{"compound": "a-InGaZnO4 obtained at a quenching rate of 270 K ps⁻¹", "system": "In atom (neighbours O at 2.02, 2.03, 2.08 and 2.12 Å; nearest metal Zn at 3.18 Å; 5.23 Å from the defect) at an O vacancy (charge +1; the missing O was bonded to 2 In and 1 Ga; nearest metals Ga at 1.8 Å, In at 2.0 Å, In at 2.5 Å, Ga at 3.5 Å and In at 3.5 Å)", "method": "r2SCAN meta-GGA", "remark": "a learned potential made the glass; this form is never the stable one in HSE06", "integrated s spin density within the atom's PAW sphere [electrons]": 0.003, "p spin population ρp inside the atom's PAW sphere [electrons]": 0.002, "net spin of d character in the atom's projector augmented-wave sphere [electrons]": 0.001}